Computed values

r2SCAN+rVV10 run on Sr₄SbAs₂ (space group I4̄2d) finished: mean Bader atomic volume of strontium = 20.8 Å³, mean Bader atomic volume of antimony = 50.2 Å³, mean Bader atomic volume of arsenic = 44.0 Å³
r2SCAN+U run on RaCo₂(PO₄)₂ (space group R3̄) finished: mean Bader atomic volume of radium = 28.0 Å³, mean Bader atomic volume of cobalt = 8.7 Å³, mean Bader atomic volume of phosphorus = 2.8 Å³, mean Bader atomic volume of oxygen = 14.2 Å³
r²SCAN run on MgPd₅Zn₄ (space group P4/mmm) finished: mean Bader atomic volume of magnesium = 5.5 Å³, mean Bader atomic volume of palladium = 18.4 Å³, mean Bader atomic volume of zinc = 11.2 Å³
r²SCAN run on Nb₂Mn₃Co (space group P6₃/mmc) finished: mean Bader atomic volume of niobium = 15.5 Å³, mean Bader atomic volume of manganese = 12.9 Å³, mean Bader atomic volume of cobalt = 14.1 Å³
r²SCAN run on Mn2Fe4GeSi (space group R-3m) finished: mean Bader atomic volume of manganese = 10.4 Å³, mean Bader atomic volume of iron = 11.3 Å³, mean Bader atomic volume of germanium = 14.3 Å³, mean Bader atomic volume of silicon = 12.9 Å³
r²SCAN run on LaYMgIn (space group F-43m) finished: mean Bader atomic volume of lanthanum = 27.9 Å³, mean Bader atomic volume of yttrium = 21.2 Å³, mean Bader atomic volume of magnesium = 24.0 Å³, mean Bader atomic volume of indium = 42.2 Å³
r²SCAN run on Mg₂CuGa₂ (space group C2/m) finished: mean Bader atomic volume of magnesium = 6.9 Å³, mean Bader atomic volume of copper = 20.4 Å³, mean Bader atomic volume of gallium = 26.8 Å³
r2SCAN+rVV10 run on Tl2CuHgBr5 (space group Cmc21) finished: mean Bader atomic volume of thallium = 29.9 Å³, mean Bader atomic volume of copper = 15.4 Å³, mean Bader atomic volume of mercury = 21.5 Å³, mean Bader atomic volume of bromine = 33.2 Å³
r²SCAN run on SrPt₂Be₂ (space group Fddd) finished: mean Bader atomic volume of strontium = 18.1 Å³, mean Bader atomic volume of platinum = 31.6 Å³, mean Bader atomic volume of beryllium = 2.9 Å³
r2SCAN+rVV10 run on Cs₇TaAs₄ (space group Pmn2₁) finished: mean Bader atomic volume of cesium = 39.5 Å³, mean Bader atomic volume of tantalum = 18.5 Å³, mean Bader atomic volume of arsenic = 45.3 Å³
r²SCAN run on Ti3Ni4Al2 (space group P-3m1) finished: mean Bader atomic volume of titanium = 10.2 Å³, mean Bader atomic volume of nickel = 17.2 Å³, mean Bader atomic volume of aluminum = 8.6 Å³
r2SCAN+U run on MgCo4P12O36 (space group P1) finished: mean Bader atomic volume of magnesium = 4.9 Å³, mean Bader atomic volume of cobalt = 8.7 Å³, mean Bader atomic volume of phosphorus = 2.9 Å³, mean Bader atomic volume of oxygen = 15.5 Å³
r2SCAN+rVV10 run on Dy₅Sb₃ (space group P6₃/mcm) finished: mean Bader atomic volume of dysprosium = 21.1 Å³, mean Bader atomic volume of antimony = 36.4 Å³
r²SCAN run on Ba₄RhSn (space group C2/c) finished: mean Bader atomic volume of barium = 36.6 Å³, mean Bader atomic volume of rhodium = 34.2 Å³, mean Bader atomic volume of tin = 61.3 Å³
r²SCAN run on TaWFe4 (space group F-43m) finished: mean Bader atomic volume of tantalum = 14.2 Å³, mean Bader atomic volume of tungsten = 17.6 Å³, mean Bader atomic volume of iron = 11.8 Å³
r2SCAN+rVV10 run on YCo (space group R3̄m) finished: mean Bader atomic volume of yttrium = 24.6 Å³, mean Bader atomic volume of cobalt = 20.5 Å³
r²SCAN run on Sr₂MgNi₄Sn₃ (space group P4̄m2) finished: mean Bader atomic volume of strontium = 18.8 Å³, mean Bader atomic volume of magnesium = 7.7 Å³, mean Bader atomic volume of nickel = 20.4 Å³, mean Bader atomic volume of tin = 26.3 Å³
r²SCAN run on La₄PtZn₃ (space group P4/mmm) finished: mean Bader atomic volume of lanthanum = 24.4 Å³, mean Bader atomic volume of platinum = 29.8 Å³, mean Bader atomic volume of zinc = 26.9 Å³
r²SCAN run on Y₂Cu₃ (space group Cmcm) finished: mean Bader atomic volume of yttrium = 16.9 Å³, mean Bader atomic volume of copper = 21.4 Å³
r²SCAN run on MgCu₈Sn₃ (space group P3m1) finished: mean Bader atomic volume of magnesium = 5.9 Å³, mean Bader atomic volume of copper = 13.7 Å³, mean Bader atomic volume of tin = 20.8 Å³
r²SCAN run on K₂Hg₃V₂O₈(OH)₂ (space group C2/m) finished: mean Bader atomic volume of potassium = 20.9 Å³, mean Bader atomic volume of mercury = 19.9 Å³, mean Bader atomic volume of vanadium = 7.6 Å³, mean Bader atomic volume of oxygen = 16.9 Å³, mean Bader atomic volume of hydrogen = 1.6 Å³
r²SCAN run on Ti5NbGa4 (space group P4/mmm) finished: mean Bader atomic volume of titanium = 12.1 Å³, mean Bader atomic volume of niobium = 21.2 Å³, mean Bader atomic volume of gallium = 19.8 Å³
r²SCAN run on Y3IrPtIn3 (space group P-6) finished: mean Bader atomic volume of yttrium = 15.4 Å³, mean Bader atomic volume of iridium = 27.9 Å³, mean Bader atomic volume of platinum = 28.1 Å³, mean Bader atomic volume of indium = 27.6 Å³
r²SCAN run on Sc₆IrSb₂ (space group P6̄2m) finished: mean Bader atomic volume of scandium = 13.5 Å³, mean Bader atomic volume of iridium = 40.8 Å³, mean Bader atomic volume of antimony = 40.0 Å³